Task: estimate the TM result for Fe substituting for Si in C40 CrSi2 in P6222 (1 in 18) (remark: doubtful: it includes the strain energy of another functional's geometry).
Answer: substitutional energy 1.5 eV

Q: What does r²SCAN give for Bi substituting for Sn in HfRh6Sn in P4/mmm (1 in 4)?
A: The substitutional energy is 1.0 eV.

Task: estimate the r2SCAN+D3(BJ)+SOC result for Ge substituting for S in orthorhombic AgCNS in Pnnm (1 in 8).
Answer: substitutional energy 2.0 eV

Task: estimate the MACE-MPA-0 (machine-learned potential) result for Re substituting for In in InN in F-43m (1 in 16).
Answer: substitutional energy 2.1 eV

Q: What does PET-MAD-S 1.6 (machine-learned potential) give for a Cd substitutional on In in BaCu3InS4 in Ama2 (site fraction 1/4)?
A: The substitutional energy is 0.1 eV.

Q: What does r2SCAN+rVV10 give for an Au substitutional on Cu in Ir4CuAl5 in P4/mmm (site fraction 1/4)?
A: The substitutional energy is 0.2 eV.

Task: estimate the TM result for a C substitutional on Si in zircon (ZrSiO4) (site fraction 1/6) (remark: doubtful: it includes the strain energy of another functional's geometry).
Answer: substitutional energy 6.0 eV

Q: What does r²SCAN give for a Re substitutional on Mg in pyrite-type magnesium peroxide (site fraction 1/8) (remark: doubtful)?
A: The substitutional energy is 3.0 eV.